{"compound": "orthorhombic InGa₂As₃", "space_group": "#44", "system": "+4.5% uniaxial deformation along [001]", "method": "GFN1-xTB (tight binding)", "E_strain [meV/atom]": 8.037, "tension-positive uniaxial stress [GPa]": 2.463}
{"compound": "tetragonal Ba₂RuPbO₆", "space_group": "#123", "system": "+2.4% uniaxial deformation along [100]", "method": "SevenNet-0 (machine-learned potential)", "E_strain [meV/atom]": 3.855, "tension-positive uniaxial stress [GPa]": 3.311}
{"compound": "Ta3NbO10", "space_group": "Pm", "system": "-1.2% biaxial strain in the (001) plane", "method": "PET-OMAD-S (machine-learned potential)", "E_strain [meV/atom]": 3.636, "⟨σ_∥⟩ (tension positive) [GPa]": -2.968}
{"compound": "tetragonal Rb₃TiF₇", "space_group": "#127", "system": "-0.5% equibiaxial strain in (001)", "method": "SevenNet-l3i5 (machine-learned potential)", "E_strain [meV/atom]": 0.091, "⟨σ_∥⟩ (tension positive) [GPa]": -0.157}
{"compound": "rhombohedral perovskite GaLaO₃", "system": "-1.2% equibiaxial strain in (0001)", "method": "DFT-r2SCAN", "E_strain [meV/atom]": 4.261, "⟨σ_∥⟩ (tension positive) [GPa]": -4.908}
{"compound": "GaAlN2", "space_group": "P3m1", "system": "+2% uniaxial strain along [11-20], other dimensions held", "method": "DFT-PBEsol", "E_strain [meV/atom]": 4.684, "tension-positive uniaxial stress [GPa]": 6.952}
{"compound": "spinel iron thioindate", "system": "+3.6% uniaxial deformation along [001]", "method": "PET-OMat-S (machine-learned potential)", "E_strain [meV/atom]": 5.112, "tension-positive uniaxial stress [GPa]": 2.144}
{"compound": "orthorhombic Fe₂CoPd₂Ni", "space_group": "#38", "system": "+3% uniaxial deformation along [010]", "method": "PET-OMat-S (machine-learned potential)", "E_strain [meV/atom]": 3.632, "tension-positive uniaxial stress [GPa]": 3.098}
{"compound": "trigonal PdPtSbBi", "space_group": "#156", "system": "+5.4% shear, axes [11-20] and [0001]", "method": "MACE-MPA-0 (machine-learned potential)", "E_strain [meV/atom]": 5.105, "tangential stress [GPa]": 1.345}
{"compound": "orthorhombic SnGeSc₄Te₈", "space_group": "#21", "system": "+1% equibiaxial strain in (001)", "method": "DFT-PBE", "E_strain [meV/atom]": 1.423, "⟨σ_∥⟩ (tension positive) [GPa]": 0.787}
{"compound": "trigonal Zn₆S₂Se₃Te", "space_group": "#156", "system": "+1.5% shear, axes [0001] and [1-100]", "method": "MACE-MPA-0 (machine-learned potential)", "E_strain [meV/atom]": 0.327, "tangential stress [GPa]": 0.298}
{"compound": "orthorhombic CdZnSeS", "space_group": "#25", "system": "-1% equibiaxial strain in (001)", "method": "MACE-MPA-0 (machine-learned potential)", "E_strain [meV/atom]": 0.840, "⟨σ_∥⟩ (tension positive) [GPa]": -0.551}
{"compound": "trigonal ordered Si₀.₅Ge₀.₅", "space_group": "#156", "system": "-0.75% uniaxial deformation along [0001]", "method": "Tersoff (force field)", "E_strain [meV/atom]": 0.596, "tension-positive uniaxial stress [GPa]": -1.213}
{"compound": "WSSe", "system": "2D sheet, biaxial in-plane strain ε = -1.5%", "method": "Stillinger-Weber (force field)", "E_strain [meV/atom]": 6.509, "average in-plane stress σ_2D (+ tensile, − compressive) [N/m]": -2.416}
{"compound": "tetragonal CoNiAl₂", "space_group": "#123", "system": "-3.6% equibiaxial strain in (110)", "method": "SevenNet-0 (machine-learned potential)", "E_strain [meV/atom]": 11.56, "⟨σ_∥⟩ (tension positive) [GPa]": -4.207}
{"compound": "tetragonal PZT 50/50 (Pb₂ZrTiO₆)", "space_group": "#99", "system": "-1% uniaxial deformation along [100]", "method": "DFT-PBE", "E_strain [meV/atom]": 0.262, "tension-positive uniaxial stress [GPa]": -0.817}
{"compound": "Sn4S5Se3", "system": "sheet, +1.2% biaxial strain in its plane", "method": "PET-OMAD-S (machine-learned potential)", "E_strain [meV/atom]": 2.876, "average in-plane stress σ_2D (+ tensile, − compressive) [N/m]": 0.940}
{"compound": "cubic aluminum antimonide (AlSb)", "space_group": "#216", "system": "-0.8% uniaxial deformation along [110]", "method": "PBE+D3(BJ)", "E_strain [meV/atom]": 0.467, "tension-positive uniaxial stress [GPa]": -0.632}
{"compound": "orthorhombic HfTaTi₂O₈", "space_group": "#47", "system": "-0.5% equibiaxial strain in (001)", "method": "CHGNet 0.3.0 (machine-learned potential)", "E_strain [meV/atom]": 0.889, "⟨σ_∥⟩ (tension positive) [GPa]": -2.502}
{"compound": "trigonal ordered Mg₀.₂₅Zn₀.₇₅S", "space_group": "#156", "system": "+1.5% equibiaxial strain in (0001)", "method": "r2SCAN+D3(BJ)", "E_strain [meV/atom]": 4.051, "⟨σ_∥⟩ (tension positive) [GPa]": 2.123}
{"compound": "hexagonal boron arsenide (BAs)", "space_group": "#194", "system": "-0.5% equibiaxial strain in (0001)", "method": "rev-vdW-DF2", "E_strain [meV/atom]": 1.286, "⟨σ_∥⟩ (tension positive) [GPa]": -2.249}
{"compound": "KLiTa2O6", "space_group": "Pmm2", "system": "-1.6% uniaxial strain along [010]", "method": "DFT-PBE", "E_strain [meV/atom]": 3.362, "tension-positive uniaxial stress [GPa]": -4.984}
{"compound": "trigonal PtPdTe₂Se₂", "space_group": "#156", "system": "+2% uniaxial deformation along [11-20]", "method": "PET-MAD-S 1.6 (machine-learned potential)", "E_strain [meV/atom]": 2.578, "tension-positive uniaxial stress [GPa]": 1.786}
{"compound": "Cd3ZnTe2Se2", "space_group": "Amm2", "system": "-3.6% uniaxial strain along [001], other dimensions held", "method": "Stillinger-Weber (force field)", "E_strain [meV/atom]": 9.735, "tension-positive uniaxial stress [GPa]": -3.013}
{"compound": "EuZn2Ge2", "space_group": "P4/nmm", "system": "+4.5% biaxial strain in the (110) plane, other dimensions held", "method": "PET-OMat-S (machine-learned potential)", "E_strain [meV/atom]": 32.38, "⟨σ_∥⟩ (tension positive) [GPa]": 5.092}
{"compound": "orthorhombic Pt₂AgCu₅", "space_group": "#65", "system": "+1.5% equibiaxial strain in (010), other strain components zero", "method": "DFT-PBE", "E_strain [meV/atom]": 6.395, "⟨σ_∥⟩ (tension positive) [GPa]": 4.774}
{"compound": "hexagonal lanthanum(III) chloride", "space_group": "#176", "system": "-2.4% equibiaxial strain in (0001), other strain components zero", "method": "DFT-PBEsol", "E_strain [meV/atom]": 7.783, "⟨σ_∥⟩ (tension positive) [GPa]": -1.935}
{"compound": "HfSiC2", "space_group": "R3m", "system": "+1.12% shear strain between [11-20] and [1-100]", "method": "PET-OMat-S (machine-learned potential)", "E_strain [meV/atom]": 0.422, "tangential stress [GPa]": 0.983}
{"compound": "monoclinic ordered Sn₀.₂₅Si₀.₇₅O₂", "space_group": "#10", "system": "-1.5% uniaxial deformation along [001]", "method": "rigid-ion Morse (force field)", "E_strain [meV/atom]": 2.140, "tension-positive uniaxial stress [GPa]": -4.967}
{"compound": "Sr3ZrHf2O9", "space_group": "P4/mmm", "system": "-3% biaxial strain in the (001) plane", "method": "DFT-PBEsol", "E_strain [meV/atom]": 34.81, "⟨σ_∥⟩ (tension positive) [GPa]": -14.26}
{"compound": "perite PbBiO₂Cl", "system": "-2% equibiaxial strain in (100)", "method": "PET-OMat-S+D3(BJ) (machine-learned potential)", "E_strain [meV/atom]": 5.919, "⟨σ_∥⟩ (tension positive) [GPa]": -2.509}
{"compound": "BiPO4", "space_group": "Cmcm", "system": "+1.5% biaxial strain in the (010) plane", "method": "PET-OMat-S (machine-learned potential)", "E_strain [meV/atom]": 3.604, "⟨σ_∥⟩ (tension positive) [GPa]": 2.660}